First-principles data

In2Te5(II), atomically thin sheet, 3L by rVV10 => average nearest-neighbor distance ⟨dNN⟩ 2.870 Å, thickness d from the bottommost to the topmost atom 17.88 Å, mean interlayer distance 6.802 Å
Hf5AlPb2, (101) surface slab, thickness ~7 Å, Bi replacing the outermost Pb atoms by DFT (PBEsol) => average nearest-neighbor distance ⟨dNN⟩ 2.858 Å, thickness d from the bottommost to the topmost atom 6.181 Å, distance from a substituted site to the nearest host atom in the film 2.970 Å
BaFe2Se4 (101) (space group I4/m), film 12.9 angstroms in thickness by r2SCAN meta-GGA (remark: not the ground state; doubtful) => average nearest-neighbor distance ⟨dNN⟩ 2.375 Å, film thickness measured between the outermost atomic centers 12.51 Å, closest atom–atom distance 2.167 Å
Mg3La3IrPd2 (10-10) (space group P-62m), film 19.4 angstroms in thickness by DFT (PBEsol) => average nearest-neighbor distance ⟨dNN⟩ 2.853 Å, film thickness measured between the outermost atomic centers 17.93 Å, closest atom–atom distance 2.700 Å
Bi2Sb4SeTe8 (space group C2/m), atomically thin sheet, 1-layer by r2SCAN+D3(BJ) => average nearest-neighbor distance ⟨dNN⟩ 3.005 Å, thickness d from the bottommost to the topmost atom 7.420 Å, lattice constant a 4.268 Å, cell parameter along the b axis 22.21 Å
Ni3AgAl4 (space group R3m), (11-20) surface, 5.4 Å film by DFT (PBEsol) => average nearest-neighbor distance ⟨dNN⟩ 2.511 Å, film thickness measured between the outermost atomic centers 4.335 Å, closest atom–atom distance 2.288 Å
Ba2SrTaO6 (010) (space group C2/m), film 6.0 angstroms in thickness by r2SCAN meta-GGA => average nearest-neighbor distance ⟨dNN⟩ 2.143 Å, film thickness measured between the outermost atomic centers 4.780 Å, closest atom–atom distance 1.889 Å
CdCN2 (110) (space group I-42d), film 10.3 angstroms in thickness by DFT (PBEsol) => average nearest-neighbor distance ⟨dNN⟩ 1.452 Å, film thickness measured between the outermost atomic centers 8.544 Å, closest atom–atom distance 1.204 Å